DFT results

α-Ga2O3 (R-3c) doped with Ce on 1.56% of the Ga sites (6.5×10²⁰ cm⁻³), periodic array of neutral dopants, at the undoped r2SCAN lattice, no spin-orbit coupling
functional: TASK on r2SCAN geometries
remark: not checked against measurements; dopant states pin the Fermi level, so the carrier count is an estimate
mean energy of the second-lowest minority-spin Ce f level in the conduction band (above the valence band edge): 7.16 eV
bottom of the second-lowest minority-spin Ce f level in the conduction band (above the valence band edge): 7.13 eV
top of the second-lowest minority-spin Ce f level in the conduction band (above the valence band edge): 7.19 eV
filling of the second-lowest minority-spin Ce f level in the conduction band: 0.0 %
share on Ce of the second-lowest minority-spin Ce f level in the conduction band: 70 %